At the HSE06 ΔSCF on r2SCAN+rVV10 geometries level, an F atom (bonded to Hf of the surface) of reacted HF (split into F (on Hf) and H (on O)) on a-HfO<sub>2</sub> (6.7 F/nm²) (adsorbate coverage of 0.84 per nm²) (remark: its lab check passed, but had no case like this; one small patch, and a learned potential made the glass; the surface is metastable, as it has a lower form; other products may be lower) shows a core-level F 1s binding energy (from the vacuum level of the adsorbate-free surface, calibrated to one measured line) of 689.34 eV.